First-principles data

PW6B95-D3(BJ)//ωB97X-D3(BJ) run on gas-phase protolysis Ni(tmeda)Cl2 + HI → Ni(tmeda)ClI + HCl, tmeda: tetramethylethylenediamine (remark: the same calculation in ωB97M-V missed its lab check on transition metals' reaction enthalpies) finished: enthalpy change of the reaction at 298 K = -17.8 kJ/mol
PW6B95-D3(BJ)//ωB97X-D3(BJ) run on the gas-phase reaction Ru(EtCp)(dmpd) + Si(NH2)4 → Ru(NHSi(NH2)3)(dmpd) + EtCpH, second reactant: a molecular model of an amino group; surface modeled: silicon nitride; EtCpH: 1-ethylcyclopentadiene, dmpd: 2,4-dimethylpentadienyl (remark: not checked against measurements; the new group bends back onto the metal, which a surface may not allow) finished: enthalpy change of the reaction at 298 K = 165.4 kJ/mol
ωB97M-V//ωB97X-D3(BJ) run on the gas-phase protolysis Zn(CH3)2 + HCOOH → Zn(HCOO)(CH3) + CH4 finished: enthalpy change of the reaction at 298 K = -121.3 kJ/mol, reaction Gibbs free energy (T = 100 °C, p = 1 bar) = -112.9 kJ/mol, reaction Gibbs free energy (T = 200 °C, p = 1 bar) = -110.3 kJ/mol, reaction Gibbs free energy (T = 300 °C, p = 1 bar) = -107.5 kJ/mol, reaction Gibbs free energy (T = 400 °C, p = 1 bar) = -104.6 kJ/mol
ωB97M-V//ωB97X-D3(BJ) run on gas-phase reaction HF + cyclo[OSiH2OSiH2] → HOSiH2OSiH2F, second reactant: a molecular model of a siloxane ring of two Si; surface modeled: silica (remark: not checked against measurements) finished: enthalpy change of the reaction at 298 K = -165.6 kJ/mol, reaction Gibbs free energy (T = 100 °C, p = 1 bar) = -129.5 kJ/mol, reaction Gibbs free energy (T = 200 °C, p = 1 bar) = -118.8 kJ/mol, reaction Gibbs free energy (T = 300 °C, p = 1 bar) = -107.9 kJ/mol, reaction Gibbs free energy (T = 400 °C, p = 1 bar) = -96.9 kJ/mol
PBE0-D3(BJ)//ωB97X-D3(BJ) run on gas-phase ligand exchange Mo(CH2CHCH2)Cp(CO)2 + Si2H6 → MoHCp(CO)2 + CH2CHCH2SiH2SiH3 (remark: not checked against measurements) finished: enthalpy change of the reaction at 298 K = 151.6 kJ/mol
ωB97M-V//PBE0-D3(BJ) run on gas-phase reaction InMe3 + H2S → InMe2(SH) + CH4 (remark: not checked against measurements) finished: reaction enthalpy ΔHr at T = 298 K = -123.8 kJ/mol, free energy change ΔG for the reaction at 298 K, 1 bar = -121 kJ/mol, free energy change ΔG for the reaction at 500 K, 1 bar = -120 kJ/mol, free energy change ΔG for the reaction at 700 K, 1 bar = -119 kJ/mol
r2SCAN-D4//ωB97X-D3(BJ) run on gas-phase reaction Al(CH3CH(CH3)O)(CH3)2 + SiH3OH → Al(CH3CH(CH3)O)(OSiH3)(CH3) + CH4, second reactant: a molecular model of a lone silanol, in its smallest model; surface modeled: silica (remark: not checked against measurements) finished: enthalpy change of the reaction at 298 K = -170.6 kJ/mol
PBE0-D3(BJ) run on gas-phase reaction CH2CHCHO → CH2CHCO + H finished: reaction enthalpy ΔrH at T = 298 K = 349.8 kJ/mol, ΔrS at 298 K, 1 bar = 122 J/(mol K)
r2SCAN+rVV10//PBE0-D3(BJ) run on gas-phase reaction Al(CH3)2F → Al(CH3)F + CH3 (remark: not checked against measurements) finished: reaction enthalpy ΔrH at T = 298 K = 322.5 kJ/mol
PW6B95-D3(BJ)//ωB97X-D3(BJ) run on abstraction reaction TiF₄ + H → TiF₃ + HF in the gas phase (remark: the same calculation in ωB97M-V missed its lab check on transition metals' reaction enthalpies) finished: enthalpy change of the reaction at 298 K = -21.9 kJ/mol
CCSD(T)//ωB97X-D3(BJ) run on gas-phase formation of RuHCl(CO)₃ and AlH₂Cl from RuCl₂(CO)₃ and AlH₃ via ligand exchange (remark: not checked against measurements) finished: enthalpy change of the reaction at 298 K = -157.0 kJ/mol
ωB97M-V//ωB97X-D3(BJ) run on gas-phase reaction Si(CH3)2(N(CH3)2)2 + Si(OCH3)(OSiH3)3 → Si(CH3)2(OCH3)(N(CH3)2) + Si(OSiH3)3(N(CH3)2), second reactant: a molecular model of a methoxy group; surface modeled: silica (remark: not checked against measurements) finished: enthalpy change of the reaction at 298 K = -5.6 kJ/mol, reaction Gibbs free energy (T = 100 °C, p = 1 bar) = -8.2 kJ/mol, reaction Gibbs free energy (T = 200 °C, p = 1 bar) = -9.3 kJ/mol, reaction Gibbs free energy (T = 300 °C, p = 1 bar) = -10.5 kJ/mol, reaction Gibbs free energy (T = 400 °C, p = 1 bar) = -11.7 kJ/mol
ωB97M-V//PBE0-D3(BJ) run on gas-phase reaction BMe2(iPr) → BHMe2 + propene (remark: not checked against measurements) finished: reaction enthalpy ΔHr at T = 298 K = 121.4 kJ/mol, free energy change ΔG for the reaction at 298 K, 1 bar = 72 kJ/mol, free energy change ΔG for the reaction at 500 K, 1 bar = 37 kJ/mol, free energy change ΔG for the reaction at 700 K, 1 bar = 2 kJ/mol
ωB97M(2)//PBE0-D3(BJ) run on the gas-phase reaction SiI3CH2CHCH2 → SiI2CH2CHCH2 + I (remark: not checked against measurements) finished: reaction enthalpy ΔrH at T = 298 K = 298.7 kJ/mol
r2SCAN+rVV10//PBE0-D3(BJ) run on the gas-phase reaction cyclo[CH(CH2CH3)CH2CH2CH2CH2CH2] → cyclo[CH(CH2)CH2CH2CH2CH2CH2] + CH3 (remark: not checked against measurements) finished: reaction enthalpy ΔrH at T = 298 K = 336.8 kJ/mol
PBE0-D3(BJ)//ωB97X-D3(BJ) run on the gas-phase protolysis TaCl5 + HCOOH → Ta(HCOO)Cl4 + HCl (remark: the same calculation in ωB97M-V missed its lab check on transition metals' reaction enthalpies) finished: enthalpy change of the reaction at 298 K = -14.0 kJ/mol